First-principles data

At the scalar-relativistic r2SCAN level, a neutral Si atom interacting with a neutral Ca atom in vacuum (energetically lowest electronic state obtained) shows an energy of the next electron configuration found above the lowest (0.9 Å apart) of 0.73 eV, an energy of the next electron configuration found above the lowest (1 Å apart) of 0.63 eV, an energy of the next electron configuration found above the lowest (1.8 Å apart) of 0.43 eV, an energy of the next electron configuration found above the lowest (2 Å apart) of 0.33 eV, an energy of the next electron configuration found above the lowest (2.2 Å apart) of 0.05 eV and an energy of the next electron configuration found above the lowest (2.4 Å apart) of 0.31 eV. At the scalar-relativistic r2SCAN level, an isolated pair of neutral F and V atoms (lowest electronic state found) shows an energy of the next electron configuration found above the lowest (1.3 Å apart) of 0.18 eV, an energy of the next electron configuration found above the lowest (1.4 Å apart) of 0.50 eV and an energy of the next electron configuration found above the lowest (1.5 Å apart) of 0.49 eV. At the scalar-relativistic r2SCAN level, a neutral Te atom interacting with a neutral Bi atom in vacuum (energetically lowest electronic state obtained) shows an energy of the next electron configuration found above the lowest (1.1 Å apart) of 0.91 eV. At the scalar-relativistic r2SCAN level, the Sn–Sn pair (neutral atoms, isolated) (energetically lowest electronic state obtained) shows an energy of the next electron configuration found above the lowest (0.35 Å apart) of 0.21 eV, an energy of the next electron configuration found above the lowest (0.4 Å apart) of 0.12 eV, an energy of the next electron configuration found above the lowest (0.45 Å apart) of 0.52 eV, an energy of the next electron configuration found above the lowest (0.6 Å apart) of 0.59 eV, an energy of the next electron configuration found above the lowest (0.7 Å apart) of 0.01 eV and an energy of the next electron configuration found above the lowest (0.8 Å apart) of 0.35 eV. At the scalar-relativistic r2SCAN level, a neutral Al atom interacting with a neutral Se atom in vacuum (energetically lowest electronic state obtained) (remark: the basis may hold a barely bound electron too tightly) shows an energy of the next electron configuration found above the lowest (0.6 Å apart) of 0.15 eV. At the scalar-relativistic r2SCAN level, an isolated pair of neutral Si and Fe atoms (lowest electronic state found) shows an energy of the next electron configuration found above the lowest (1.8 Å apart) of 0.10 eV and an energy of the next electron configuration found above the lowest (2 Å apart) of 0.11 eV. At the scalar-relativistic r2SCAN level, a neutral Cl atom interacting with a neutral Hf atom in vacuum (energetically lowest electronic state obtained) shows an energy of the next electron configuration found above the lowest (0.35 Å apart) of 0.07 eV, an energy of the next electron configuration found above the lowest (0.9 Å apart) of 0.58 eV, an energy of the next electron configuration found above the lowest (1 Å apart) of 0.68 eV, an energy of the next electron configuration found above the lowest (1.1 Å apart) of 0.61 eV, an energy of the next electron configuration found above the lowest (1.2 Å apart) of 0.13 eV and an energy of the next electron configuration found above the lowest (1.3 Å apart) of 0.47 eV. According to scalar-relativistic r2SCAN, a neutral Os atom interacting with a neutral Pt atom in vacuum (energetically lowest electronic state obtained) has an energy of the next electron configuration found above the lowest (1.1 Å apart) of 0.33 eV, an energy of the next electron configuration found above the lowest (1.3 Å apart) of 0.46 eV, an energy of the next electron configuration found above the lowest (1.4 Å apart) of 0.79 eV, an energy of the next electron configuration found above the lowest (1.5 Å apart) of 0.66 eV, an energy of the next electron configuration found above the lowest (1.6 Å apart) of 0.28 eV and an energy of the next electron configuration found above the lowest (1.8 Å apart) of 0.46 eV.